{"compound": "amorphous InGaZnO4 (cooled at 270 K/ps)", "system": "O atom (bonded to 1 In and 2 Ga; 2.78 Å from the defect) at an O vacancy (charge +2; the missing O was bonded to 1 In, 1 Ga and 1 Zn; nearest metals Ga at 1.7 Å, Zn at 2.4 Å, In at 2.9 Å, Zn at 3.1 Å and In at 3.6 Å)", "method": "LAK on r²SCAN geometries", "remark": "such values missed their lab check; a learned potential made the glass; the structure isn't a minimum in HSE06", "quadrupole coupling C_Q of ¹⁷O [MHz]": 4.37}
{"compound": "intermediate of the gas-phase ligand exchange AlCl3 + Al(N(CH3)2)3 → Al(N(CH3)2)Cl2 + Al(N(CH3)2)2Cl", "system": "spin singlet, original and newly formed bonds coexisting", "method": "r²SCAN-D4//ωB97X-D3(BJ)", "remark": "not checked against measurements", "enthalpy at 298 K relative to the separated reactants [kJ/mol]": -204.1}
{"compound": "cubic diamond (C)", "system": "vacancy, charge -1, spin 3/2, about Td symmetry, nucleus: C with 3 C at 1.50 Å, with the most spin, mean of 4 alike", "method": "r²SCAN on HSE06 geometries", "remark": "in a test radical the isotropic part was over 25% off the all-electron value", "isotropic ¹³C hyperfine coupling a [MHz]": 106, "axial ¹³C hyperfine coupling b (A∥ = a + 2b) [MHz]": 21.7}
{"compound": "H penetration into Ru(0001)", "system": "θ_H = 10.5 nm⁻² (6 atoms/cell), least-bound adatom, IS: lowest on-surface minimum, FS: lowest subsurface minimum at depth ≤ 2.15 Å, rest of the adlayer still adsorbed", "method": "rev-vdW-DF2", "remark": "not checked against measurements; metastable, as a structure with another adatom moved lies lower; the saddle leads to a state with another adatom moved", "overall barrier (without zero-point energy) [eV]": 0.94}
{"compound": "perovskite SrTiO3 with 4 Ca for Sr in 8 formula units", "system": "one quasi-random cell, (001) film at -2% biaxial strain, space group P42mc, pseudocubic axes a ≤ b, single domain at 0 K and fixed strain", "method": "DFT (LDA)", "remark": "the same calculation in r2SCAN+rVV10 missed its lab check; the perovskite cell's tilts and polarity may come from its cation order; for one orientation of the dopants; the cell is polar, so this may be a frozen ferroelectric's response; omits the quantum motion that keeps real SrTiO3 non-polar", "permittivity between fields of ±1 MV/cm (normal to the film)": 38.1, "polarization induced by 1 MV/cm (normal to the film, in the stiffer sense) [μC/cm²]": 3.12, "energy density stored at 1 MV/cm (normal to the film, in the stiffer sense) [J/cm³]": 1.53}
{"compound": "Cu3Au", "space_group": "Pm-3m", "system": "slip by 1/2[1-10] on (111), between atomic planes 2.09 Å apart, under 3% compressive strain along the plane's normal, counting the work against that constant stress", "method": "LDA on r²SCAN geometries", "remark": "not checked against measurements", "unstable stacking fault energy (also relaxed sideways) [mJ/m²]": 405}
{"compound": "amorphous InGaO_x (In/Ga = 1/1)", "system": "O atom (bonded to 3 Ga; 3.07 Å from the defect) at interstitial H (charge -1; as a hydroxyl; nearest metals Ga at 2.4 Å, Ga at 2.5 Å, Ga at 2.5 Å, Ga at 2.8 Å and In at 2.9 Å)", "method": "DFT-r2SCAN", "remark": "not checked against measurements; a learned potential made the glass; it may ionize in a larger cell; metals trap two of the electrons, and in HSE06 such forms are almost never as stable as charge +1; includes a lasting rearrangement of the glass; without the cell's charged background, about 0.2 eV higher per unit of positive charge; with the core hole its sign may differ", "initial-state O 1s binding-energy shift (relative to its element's mean in the defect-free film) [eV]": -0.17, "initial-state O 1s binding-energy shift (relative to the same atom without the defect) [eV]": 0.08}
{"compound": "HfN", "space_group": "Fm-3m, No. 225", "system": "glide on (110) with slip vector 1/2[1-10], 3% tensile strain normal to the plane, including the work done against the constant normal stress", "method": "RPBE on r²SCAN geometries", "remark": "not checked against measurements", "unstable stacking fault energy (relaxed only along the normal) [mJ/m²]": 688}
{"compound": "NiCl₂(10-14)", "system": "reaction Ni* + 2 Cl* + 2 NH3(g) → Ni vacancy + NiCl2(NH3)2(g) at a top Ni atom (originally bonded to 5 Cl), lateral cell area of 1.44 nm²", "method": "rev-vdW-DF2//r²SCAN+rVV10", "remark": "not checked against measurements; another spin state is close in energy", "overall reaction energy per atom removed [eV]": 0.15}
{"compound": "the gas-phase oxidative addition Ru(C2H5)Cp(CO) + SiH4 → RuH(C2H5)(SiH3)Cp(CO)", "method": "ωB97X-D3(BJ)", "Hirshfeld charge on the Ru in the first reactant [e]": 0.29, "Si-H distance (reacting bond in the second reactant) [Å]": 1.48, "Si-H Mayer bond order (reacting bond in the second reactant)": 0.96, "Hirshfeld charge on the Si in the second reactant [e]": 0.29}
{"compound": "bare Cu(111)", "system": "reaction C5H7O2* + H2O → Hacac + OH* at a full inhibitor layer of acetylacetone (enol) (bound by Hacac → C5H7O2* + ½ H2; 2.7 per nm²), 1.48 nm² cell", "method": "rev-vdW-DF2//r²SCAN+rVV10", "remark": "r2SCAN+rVV10 missed its lab check on layers' densities and losses; from a constrained structure, not a true saddle", "transition-state energy (relative to the separated reactants) [eV]": -0.04}
{"compound": "bond-breaking step Al(CH₃CH(CH₂)CH₃)F₂_ads → Al(CH₃CH(CH₂)CH₃)F_ads + F_ads on the Al/Co-terminated CoAl(110) slab", "method": "rev-vdW-DF2", "remark": "this method missed its lab check", "activation barrier from the adsorbed reactant [eV]": 0.69, "energy of the transition state relative to the gas-phase reactant [eV]": -1.22}
{"compound": "amorphous InZnO_x (In/Zn = 2/1)", "system": "In atom (bonded to 5 O at 2.09 to 2.29 Å), melt-quench model no. 2, without defects", "method": "LAK on r²SCAN geometries", "remark": "such values missed their lab check, which had only other elements; a learned potential made the glass", "quadrupole coupling C_Q of ¹¹⁵In [MHz]": -110}
{"compound": "the gas-phase dissociative electron attachment e⁻ + n-C3F7OCF=CF2 → n-C3F7 + CF2CFO⁻", "system": "parent molecule: perfluoro(propyl vinyl ether)", "method": "PBE0-D3(BJ)//ωB97X-D3(BJ)", "remark": "not checked against measurements", "thermochemical threshold energy at 0 K [eV]": 0.00}
{"compound": "gas-phase dissociative ionization e⁻ + ZrCl3(OiPr) → ZrCl3 + OiPr⁺ (rearranged) + 2 e⁻", "method": "B2GP-PLYP-D3(BJ)//ωB97X-D3(BJ)", "remark": "not checked against measurements", "thermochemical threshold energy at 0 K [eV]": 10.85}
{"compound": "AlSb", "space_group": "F-43m, No. 216", "system": "tin on the antimony site, 1×10²⁰ cm⁻³ of defects in the -1 charge state, neglecting phonon-carrier scattering", "method": "r²SCAN + T-matrix and Boltzmann transport", "remark": "this method missed its lab check on dopants that give free carriers; the defect's scattering is probably a little low; the change in the bonds probably reaches beyond the atoms calculated", "reduction of the lattice thermal conductivity at 300 K [%]": 16, "added thermal resistivity at 300 K [m K/kW]": 3.0}
{"compound": "P42/nmc-phase Hf₀.₅Zr₀.₅O₂ (tetragonal)", "system": "coherent with the (001) plane of the polar phase at 0% biaxial strain, in its own most stable orientation, one SQS supercell (Hf₁₆Zr₁₆O₆₄)", "method": "DFT-r2SCAN", "remark": "not checked against measurements", "shortest edge of the pseudocubic cell [Å]": 5.051, "middle edge of the pseudocubic cell [Å]": 5.075, "longest edge of the pseudocubic cell [Å]": 5.267}
{"compound": "gas-phase DEA channel InCl₂(NH₂) + e⁻ → InCl₂⁻ + NH₂", "method": "CCSD(T)//ωB97X-D3(BJ)", "remark": "not checked against measurements", "thermochemical threshold energy at 0 K [eV]": -0.38}
{"compound": "gas-phase exchange reaction of (TMEDA)NiCl₂ with Si₂H₆ yielding (TMEDA)NiHCl and SiH₃SiH₂Cl", "system": "tmeda: tetramethylethylenediamine", "method": "transition-state theory with Eckart tunneling on ωB97M-V//ωB97X-D3(BJ)", "remark": "not checked against measurements", "log10 of the reaction probability per collision (100 °C, high-pressure limit)": -17.2, "log10 of the reaction probability per collision (200 °C, high-pressure limit)": -14.9, "log10 of the reaction probability per collision (300 °C, high-pressure limit)": -13.3, "log10 of the reaction probability per collision (400 °C, high-pressure limit)": -12.3}
{"compound": "the gas-phase dissociative ionization e⁻ + WF5(NCO) → WF5 + NCO⁺ + 2 e⁻", "method": "r²SCAN-D4//ωB97X-D3(BJ)", "remark": "not checked against measurements", "thermochemical threshold energy at 0 K [eV]": 15.79}
{"compound": "polar Pca2₁ phase of HfO₂ with 3.12 cat.% Be and compensating vacancies on 1.56% of O sites", "system": "Hf₃₁BeO₆₃ SQS (one configuration), (001) film, in-plane strain -2% biaxial, single domain, long axis labelled 1, polarization axis labelled 3 with its sense taken from the fluorite parent", "method": "DFT (LDA)", "remark": "not checked against measurements", "elastic constant C44 [GPa]": 90, "elastic constant C55 [GPa]": 97, "elastic constant C66 [GPa]": 145}
{"compound": "phenol adsorbed on bare CoSi2(111), ending in a Si-Co-Si trilayer", "system": "molecular adsorption, coverage 0.91 nm⁻²", "method": "r²SCAN+rVV10", "deformation energy of the surface [eV]": 0.48, "deformation energy of the adsorbate [eV]": 1.87, "interaction energy of the deformed adsorbate and surface [eV]": -3.19, "nonlocal dispersion term of the adsorption energy [eV]": -0.59}
{"compound": "Si", "space_group": "Fd-3m", "system": "ordered alloy with O on 1 of 16 Si sites, neutral Si15O cell of symmetry Imm2, in shear on (111) along [11-2], other stresses relaxed", "method": "HSE06 on r²SCAN geometries", "remark": "not checked against measurements; the cell distorts with no load, and only one orientation of that was followed; earlier instabilities weren't tested", "ideal shear strength (estimated at r2SCAN's peak strain) [GPa]": 7.93}
{"compound": "amorphous In2O3", "system": "In atom (bonded to 6 O at 2.19 to 2.32 Å), defect-free, quenched sample 4", "method": "HSE06 on r²SCAN geometries", "remark": "such values missed their lab check, which had only other elements; a learned potential made the glass", "quadrupole coupling C_Q of ¹¹⁵In [MHz]": 102}
{"compound": "the reactant complex of the gas-phase abstraction Ni(dmap)2 + OH → Ni(CH3N(CH3)CH2C(CH3)O)(dmap) + H2O", "system": "doublet; dmap: 1-dimethylamino-2-propoxide", "method": "r²SCAN-D4//ωB97X-D3(BJ)", "remark": "not checked against measurements", "enthalpy at 298 K relative to the separated reactants [kJ/mol]": -181.6}
{"compound": "Mo(NO)/Mo(110) adsorption system", "method": "rev-vdW-DF2", "remark": "a ligand is bound by another atom than usual; some starts fell apart, so it may be short-lived", "net Bader charge on the adsorbate [e]": -1.12, "work function change on adsorption (one adsorbate per 1.12 nm²) [eV]": -0.19, "highest harmonic wavenumber of the adsorbate [cm-1]": 733}
{"compound": "h-BN monolayer, free-standing, with a 21.8° tilt grain boundary of 5- and 7-membered rings with like-atom N-N bonds, and one Fe atom", "method": "RPBE on r²SCAN+rVV10 geometries", "remark": "not checked against measurements", "barrier to pass through the sheet from its deepest site [eV]": 2.44}
{"compound": "substitutional Mg on one Si site 2.5 Å below the Si-terminated (112) surface of tetragonal MoSi₂", "method": "BEEF-vdW on rescaled rev-vdW-DF2 geometries", "remark": "the same calculation in rev-vdW-DF2 missed its lab check on pure metals", "substitution energy (Mg taken from solid Mg, Si returned to solid Si) [eV]": 1.45, "segregation energy (from the like site 4.4 Å deep, negative if this site is favored) [eV]": -0.03}
{"compound": "a-Si₂N₂O with coverages of 1.7 nm⁻² for NH₂, 3.4 nm⁻² for OH and 3.4 nm⁻² for NH", "system": "etch step (*NH)2(*O)SiF + HF(g) → (*NH)2SiF2 + *OH (HF breaking the Si-O back bond), cleaving the 1.64 Å bond of the Si initially bound to F, O, N and N at 1.59, 1.64, 1.69 and 1.71 Å, respectively, 1.18 nm² slab cell", "method": "r²SCAN+rVV10", "remark": "not checked against measurements; one patch of a glass that a learned potential made; one site of one small amorphous model; the surface is metastable, as it has a lower form", "adsorption energy before reaction (negative if bound) [eV]": -0.48, "reaction energy (from the separated reactants to the product, at the best site found) [eV]": -0.85}
{"compound": "sublimation 1/4 Zn4(C6H10NO2)4(Me)4(s) → ZnC7H13NO2(g) (C6H10NO2 has SMILES O=C([O-])N1CCCCC1)", "system": "molecular solid, P42/n, 2 f.u. per primitive cell", "method": "r²SCAN-D4//rev-vdW-DF2", "remark": "the same calculation in rev-vdW-DF2 missed its lab check on differences between like compounds", "static sublimation energy (no vibrations) [kJ/mol]": 143.4, "sublimation enthalpy at 298 K (estimated as the static energy minus 2RT) [kJ/mol]": 138.4}
{"compound": "clean NiAl(110)", "system": "N atom (bonded to 3 C, and to Al of the surface) of intact adsorbed NMe3, adsorption density 1.08 nm⁻²", "method": "r²SCAN ΔSCF on r²SCAN+rVV10 geometries", "remark": "its lab check passed, but had no case like this; the hole is probably overscreened in this small cell", "core-level N 1s binding energy (from the Fermi level, calibrated to one measured line) [eV]": 400.45}
{"compound": "elementary step SiI* + H* → HI* + Si* on Mo₅Si₃(110) with Si termination", "method": "harmonic transition-state theory on r²SCAN+rVV10//rev-vdW-DF2", "remark": "the same calculation in rev-vdW-DF2 missed its lab check on barriers", "log10 of the forward rate constant in s⁻¹ (200 °C, per site at unit coverages)": -8.5, "log10 of the forward rate constant in s⁻¹ (300 °C, per site at unit coverages)": -4.6, "log10 of the forward rate constant in s⁻¹ (400 °C, per site at unit coverages)": -1.9, "log10 of the backward rate constant in s⁻¹ (300 °C, per site at unit coverages)": 9.7}